First-principles data

- lanthanum aluminium oxide in Imma, temperature: 600: DFT (r2SCAN) c-axis lattice thermal conductivity at 600 K from the Boltzmann transport equation with r2SCAN 5.90 W m-1 K-1